1. orthorhombic CoLa₂Sn₄ (No. 38), 119Sn Mössbauer spectrum: r2SCAN meta-GGA mean IS (vs. CaSnO₃ or SnO₂) 2.02 mm/s
2. monoclinic PtSn₂Sr (No. 11), 119Sn Mössbauer spectrum: r2SCAN meta-GGA mean IS (vs. CaSnO₃ or SnO₂) 1.84 mm/s
3. monoclinic InIr₂Sn₃Sr₂ (No. 8), 119Sn Mössbauer spectrum: r2SCAN meta-GGA mean IS (vs. CaSnO₃ or SnO₂) 1.81 mm/s
4. orthorhombic CuNiSn₄Sr₂ (No. 38), 119Sn Mössbauer spectrum: r2SCAN meta-GGA mean IS (vs. CaSnO₃ or SnO₂) 1.95 mm/s
5. monoclinic Ba₂Sb₃Sn₂ (No. 12), 119Sn Mössbauer spectrum: r2SCAN+rVV10 mean IS (vs. CaSnO₃ or SnO₂) 2.63 mm/s
6. monoclinic Au₈Sn₃ (No. 12), 119Sn Mössbauer spectrum: r2SCAN meta-GGA mean IS (vs. CaSnO₃ or SnO₂) 2.32 mm/s
7. monoclinic La₅Sn₅Zn₂ (No. 12), 119Sn Mössbauer spectrum: r2SCAN meta-GGA mean IS (vs. CaSnO₃ or SnO₂) 1.93 mm/s
8. monoclinic Ca₅Ga₂Sn₅ (No. 12), 119Sn Mössbauer spectrum: r2SCAN meta-GGA mean IS (vs. CaSnO₃ or SnO₂) 2.11 mm/s
9. monoclinic Ca₂FeSn₂ (No. 12), 119Sn Mössbauer spectrum: r2SCAN meta-GGA mean IS (vs. CaSnO₃ or SnO₂) 1.87 mm/s
10. monoclinic CoSn₃Y₂ (No. 8), 119Sn Mössbauer spectrum: r2SCAN meta-GGA mean IS (vs. CaSnO₃ or SnO₂) 1.96 mm/s
11. triclinic Au₅GaSn₄ (No. 1), 119Sn Mössbauer spectrum: r2SCAN meta-GGA mean IS (vs. CaSnO₃ or SnO₂) 2.48 mm/s
12. Sr2Pt4GaSn3 (P-4m2), 119Sn Mössbauer spectrum: r2SCAN meta-GGA mean IS (vs. CaSnO₃ or SnO₂) 1.67 mm/s
13. triclinic CoO₂₄P₆Sn₂Ti₃ (No. 1), 119Sn Mössbauer spectrum: r2SCAN meta-GGA mean IS (vs. CaSnO₃ or SnO₂) 3.72 mm/s
14. orthorhombic BiInS₅Sn₂ (No. 36), 119Sn Mössbauer spectrum: r2SCAN+rVV10 mean IS (vs. CaSnO₃ or SnO₂) 3.64 mm/s
15. Sn4Sb3Se (Cmmm), 119Sn Mössbauer spectrum: r2SCAN+rVV10 mean IS (vs. CaSnO₃ or SnO₂) 2.72 mm/s
16. trigonal La₂PdRh₃Sn₂ (No. 156), 119Sn Mössbauer spectrum: r2SCAN meta-GGA mean IS (vs. CaSnO₃ or SnO₂) 1.65 mm/s
17. MgIn2Sn3 (Cmmm), 119Sn Mössbauer spectrum: r2SCAN meta-GGA mean IS (vs. CaSnO₃ or SnO₂) 2.53 mm/s
18. MgRu4Sn6 (I-42m), 119Sn Mössbauer spectrum: r2SCAN meta-GGA mean IS (vs. CaSnO₃ or SnO₂) 1.93 mm/s
19. monoclinic Au₂Ba₃Sn₄ (No. 12), 119Sn Mössbauer spectrum: r2SCAN meta-GGA mean IS (vs. CaSnO₃ or SnO₂) 2.00 mm/s
20. SrSn4Te6 (P1), 119Sn Mössbauer spectrum: r2SCAN+rVV10 mean IS (vs. CaSnO₃ or SnO₂) 3.07 mm/s
21. tetragonal BaPt₂Sn₂ (No. 129), 119Sn Mössbauer spectrum: r2SCAN meta-GGA mean IS (vs. CaSnO₃ or SnO₂) 1.81 mm/s
22. tetragonal Ca₂Cu₄GeSn₃ (No. 115), 119Sn Mössbauer spectrum: r2SCAN meta-GGA mean IS (vs. CaSnO₃ or SnO₂) 1.86 mm/s
23. tetragonal GaPt₄Sn₃Y₂ (No. 115), 119Sn Mössbauer spectrum: r2SCAN meta-GGA mean IS (vs. CaSnO₃ or SnO₂) 1.45 mm/s
24. tetragonal O₄Sn₃ (No. 135), 119Sn Mössbauer spectrum: r2SCAN meta-GGA mean IS (vs. CaSnO₃ or SnO₂) 2.11 mm/s